Calculated properties

monoclinic HfO2 (P21/c), La on Hf's site next to Nb on Hf's site, charge +1, spin 1/2, about C1 symmetry, nucleus: Hf with 7 O at 2.00 to 2.42 Å, 2.2 Å from the atom with the most spin | HSE (remark: the isotropic part lacks core polarization) | ¹⁷⁷Hf principal hyperfine coupling constant (smallest in magnitude) -22.9 MHz | hafnium-177 hyperfine interaction tensor eigenvalue with the middle absolute value -24.9 MHz | principal component of A(¹⁷⁷Hf) with the largest absolute value -26.9 MHz